| crystal | case | functional | length of the H–Si bond at the defect center in a supercell of 64 lattice sites with single-k-point sampling [Å] |
|---|---|---|---|
| elemental silicon-I | Sn-H pair (Sn_Si–H_i), charge state -1, C_3v symmetry | RPBE at r²SCAN's lattice | 1.636 |